orthorhombic PdAuCuIn (Pmmm) | r²SCAN | ΔHf: -0.3 eV atom⁻¹
tetragonal TiPtCu2 (P4/mmm) | SevenNet-l3i5 (machine-learned potential) | C44: 44.71 GPa | Hill-averaged Poisson ratio: 0.368